Computed values

1. Sn substituting for Rh at the Σ3 (111)[1-10] symmetric tilt grain boundary in RhAl with the CsCl structure, 0.61 nm² per solute atom: PBEsol (remark: not checked against measurements; the solute relaxes over 1 Å off that site) segregation energy from a substitutional site in bulk RhAl (negative if bound) (most stable site) -2.45 eV